DFT results

Formula, Case, Method, Remark, "Molecular adsorption energy, E(surface + molecule) − E(surface) − E(molecule) [eV]"
amorphous SiO2 with 4.1×10¹⁴ OH/cm², "tetrakis(dimethylamido)hafnium adsorbed on a full inhibitor layer of CF3COOH (bound by CF3COOH + OH* → C2O2F3* + H2O; 3.4 per nm²), lateral cell area: 1.45 nm²", r2SCAN+rVV10, not checked against measurements; one patch of a glass that a learned potential made; the slab has a lower form, -0.67